Computed values

Within GGA-PBEsol, tetragonal Mg₄La₃ [#139] is found to have a density of states within about 0.2 eV of the Fermi level of 0.997 states/eV per atom.
A neutral Ga-on-N antisite (next to 1 B) in Ga2BN3 [Imm2] (30-atom cell, from the pure elements) was studied in r2SCAN+D3(BJ) (remark: doubtful: it includes the strain energy of another functional's geometry), where its formation energy equals 7.23 eV.
tetragonal YFeSi [#129] was studied in BLYP, where its density of states within about 0.4 eV of the Fermi level equals 0.857 states/eV per atom.
Within GGA-PBEsol, monoclinic AgBS₂ [#15] is found to have an electron effective mass of 0.70 electron masses.
Within sX-LDA, tetragonal K₄AgCl₅ (1 1 0) [#79] (thickness t = 13.5 Å) is found to have an ionization energy of 6.01 eV.
monoclinic GaB₂As₃ [#8] was studied in GGA-PBEsol (remark: doubtful: it relaxed to a cell whose proportions differ from the given one's by over 8%), where its shear modulus (Hill average) equals 83.95 GPa, its Young's modulus (Hill average) equals 200.6 GPa, its Poisson's ratio (Hill average) equals 0.195, its longitudinal speed of sound in a polycrystal equals 6.410 km/s, its transverse speed of sound in a polycrystal equals 3.947 km/s and its elastic Debye temperature equals 512.0 K.
Within GGA-PBEsol, orthorhombic SrMgGe (0 0 1) [#62] (thickness t = 8.5 Å) is found to have an ionization energy of 2.34 eV.
Te_S in hexagonal ZrSSe [#186] (1 of 8 replaced) was studied in PET-OMat-S+D3(BJ) (machine-learned potential), where its substitution energy equals 1.31 eV.
Re substituting for Ca in CaGe2O5 [P-1] (1 in 4) was studied in GGA-PBEsol (remark: doubtful: the moment doesn't fit the electron count, so bands are partly filled on this k-mesh), where its net spin moment of the cell equals 3.37 μB and its largest spin moment on one atom equals 1.857 μB.
Within HSE12s, hexagonal TaMoC₂ [#174] is found to have a density of states within about 0.4 eV of the Fermi level of 0.241 states/eV per atom.
Neutral Vac_Ca in orthorhombic Ca₂IrO₄ [#65] (28-atom supercell, referenced to the pure elements) was studied in MS-B86bl (remark: doubtful: it includes the strain energy of another functional's geometry), where its formation energy equals 5.63 eV.
Within AM05, Mo_Mg in orthorhombic MgVO₃ [#63] (25% Mo substitution) is found to have a net spin moment of the cell of 6 μB and a largest spin moment on one atom of 1.285 μB.